chalcopyrite CuBS₂ by MS2 (remark: doubtful: it includes the strain energy of another functional's geometry) -> formation enthalpy -0.4 eV atom⁻¹
BeZn₄Se₂Te₃ in Cm, #8, external pressure of 3 GPa by r2SCAN (remark: without LO-TO splitting) -> maximum zone-center phonon frequency (no LO-TO splitting) 501 1/cm